At the r²SCAN level, a (100) slab of Cu6Au3Ge (copper gold germanide) (P21/m, monoclinic) shows a surface energy of 1.10 J/m².
According to r²SCAN+rVV10, a (010) slab of ZnAlSbTe (Pca21, orthorhombic) has a surface energy of 0.35 J/m².
According to r²SCAN, a (110) slab of Pt12Ge5 (platinum germanide) (I4/m, tetragonal) has a surface energy of 1.15 J/m².
According to r²SCAN, a (11-23) slab of intermetallic Fe8Ga (R-3, rhombohedral) has a surface energy of 2.42 J/m².
According to r²SCAN+rVV10, a (111) slab of Y2Pd2O7 (yttrium palladium oxide) (Fd-3m, cubic) (remark: may be polar) has a surface energy of 1.82 J/m².
According to PBEsol, a (10-11) slab of HgZr4N3 (mercury zirconium nitride) (P63/mmc, hexagonal) has a surface energy of 1.94 J/m².
According to r²SCAN, a (023) slab of intermetallic Y2Mn3Al9 (Cmcm, orthorhombic) has a surface energy of 1.54 J/m².
At the r²SCAN level, a (10-11) slab of NaY7Ag2Si6As4 (R3m, rhombohedral) shows a surface energy of 1.14 J/m².
At the r²SCAN level, a (110) slab of Re3MnGa2Al2Si4 (P4mm, tetragonal) (no spin) shows a surface energy of 2.77 J/m².
According to r²SCAN+rVV10, the (010) surface of KSrRh3PtBi4 (P-1) has a surface energy of 0.68 J/m².
According to r²SCAN, a (22-3) slab of Ag2MgHfO4 (silver magnesium hafnium oxide) (C2/c, monoclinic) has a surface energy of 1.03 J/m².
According to r²SCAN+rVV10, the (001) surface of Bi2MnS4 (C2/m) has a surface energy of 0.33 J/m².
At the PBEsol level, the (11-20) surface of Cu6Ga2Al (P-62m) shows a surface energy of 1.31 J/m².
According to r²SCAN, a (001) slab of intermetallic TiTa3Hg (P4/nmm, tetragonal) has a surface energy of 0.89 J/m².
According to r²SCAN, a (02-1) slab of NiGa16TiSn6O40 (P1, triclinic) (no spin) (remark: may be polar) has a surface energy of 1.09 J/m².
At the r²SCAN+rVV10 level, a (110) slab of intermetallic NbMo2Au2 (I4/mmm, tetragonal) shows a surface energy of 2.05 J/m².